Computed values

We ran mBEEF on the (10-10) surface of AlNbC2 (R-3m) (9.0 Å film) and found that its work function is 4.5 eV.
When magnesium at the sodium position (site 1 of 2) in C14 Laves phase Na2Ba (P6_3/mmc) (substitution level 1/24) is calculated with HSE, the substitution energy is 0.1 eV.
We ran r2SCAN+SOC on germanium at the indium position (site 4 of 6) in Au5Ag2In6Sb2 (P1) (substitution level 1/12) and found that its density of states within about 0.4 eV of the Fermi level is 0.313 states/eV per atom.
When a neutral germanium vacancy (site 11 of 11) in SnGe11Si4 (P1) (vs. pure elements, 32 atoms/cell) is calculated with GGA-PBEsol, the formation energy is 2.6 eV.